* WPt₉Al₂ in P4/mmm, no. 123: r2SCAN average QTAIM atomic volume of W 12.4 Å^3, average QTAIM atomic volume of Pt 17.3 Å^3, average QTAIM atomic volume of Al 5.5 Å^3
* LaIrSi in P21/c: r2SCAN average QTAIM atomic volume of La 21.9 Å^3, average QTAIM atomic volume of Ir 26.7 Å^3, average QTAIM atomic volume of Si 16.7 Å^3
* ordered Mg₀.₅Zn₂.₅Pd in Pbam, no. 55: r2SCAN average QTAIM atomic volume of Mg 5.4 Å^3, average QTAIM atomic volume of Pd 19.7 Å^3, average QTAIM atomic volume of Zn 14.0 Å^3
* Mg₂CuAg in P4/mmm, no. 123: r2SCAN average QTAIM atomic volume of Mg 6.1 Å^3, average QTAIM atomic volume of Cu 25.9 Å^3, average QTAIM atomic volume of Ag 28.4 Å^3
* NbAuIn₂ in P4/mmm, no. 123: r2SCAN average QTAIM atomic volume of Nb 17.0 Å^3, average QTAIM atomic volume of Au 22.9 Å^3, average QTAIM atomic volume of In 18.7 Å^3
* Y₂Rh₄Cu₂B in I4/mmm, no. 139: r2SCAN average QTAIM atomic volume of Y 13.0 Å^3, average QTAIM atomic volume of Rh 18.4 Å^3, average QTAIM atomic volume of Cu 13.3 Å^3, average QTAIM atomic volume of B 7.1 Å^3
* Hf₄CoCuAs₂ in Pm, no. 6: r2SCAN average QTAIM atomic volume of Hf 14.8 Å^3, average QTAIM atomic volume of Co 17.9 Å^3, average QTAIM atomic volume of Cu 17.8 Å^3, average QTAIM atomic volume of As 21.6 Å^3
* Ta10TeSe3 in P4mm: r²SCAN+rVV10 average QTAIM atomic volume of Ta 17.0 Å^3, average QTAIM atomic volume of Te 28.8 Å^3, average QTAIM atomic volume of Se 24.0 Å^3